First-principles data

According to vdW-DF2, CoAsO4 in C2/m (remark: doubtful) has an average electron effective mass of 1.04 m₀.